compound; system; method; remark; result
O-deficient t-HfO₂ (P42/nmc) with 3.12% of O sites vacant and uncompensated; in its most stable orientation for a coherent match to the (111) plane of the polar polymorph under 0% biaxial strain, Hf₃₂O₆₂ supercell; r²SCAN+rVV10; -; "cell volume divided by the number of cation sites 32.97 Å³; mean in-plane stress (tensile positive) 0.7 GPa"
Y-doped ferroelectric HfO₂ (Pca21, 12.5% cation substitution, 3.12% of O sites vacant for charge compensation) with dopants filling adjacent (001) cation planes one after another; relaxed lattice, Hf₂₈Y₄O₆₂ simulation cell; r²SCAN+rVV10; a more distorted form of the stress-free polar phase is lower; "cell volume divided by the number of cation sites 33.78 Å³; mean polar displacement of the anions from their fluorite sites 0.246 Å"